Calculated properties

1. Si(111) with a full layer of F, one on each top Si atom, etch step (*Si)3Si• + CF4(g) → (*Si)3SiF + CF3(g) (the dangling bond taking F from CF4), 1.15 nm² supercell: r2SCAN+rVV10 (remark: this method missed its lab check on barriers; semilocal DFT tends to lower or remove radicals' barriers) activation barrier (from the adsorbed state) 1.14 eV, transition-state energy (relative to the separated reactants) 0.96 eV, reverse barrier (from the adsorbed products) 1.35 eV, overall barrier (largest rise from any state to a later one, desorption included) 1.14 eV
2. amorphous TiSi, melt-quenched, atoms at rest: LDA + Kubo-Greenwood on PBEsol geometries (remark: the same calculation in r2SCAN missed its lab check on glasses; a learned potential made the glass) residual resistivity 197 μΩ cm